r2SCAN+rVV10 predicts that monoclinic (P21/c) HfO2 with Sc on 9.38% of the cation sites and P on 9.38% of the cation sites (stress-free, one quasi-random Hf26Sc3P3O64 cell) has a mean static permittivity (at fixed strain) of 16.8, a lowest principal static permittivity (at fixed strain) of 14.8, a middle principal static permittivity (at fixed strain) of 16.1 and a highest principal static permittivity (at fixed strain) of 19.6.
r2SCAN on PBEsol geometries predicts that amorphous Mo30Si45O25 (melt-quenched) (remark: its elements have begun to separate, so it may depend on the cell's size; a learned potential made the glass) has a rough share of the projected density of states at the Fermi level (on Mo) of 89 %, a rough share of the projected density of states at the Fermi level (on Si) of 9 % and a rough share of the projected density of states at the Fermi level (on O) of 2 %.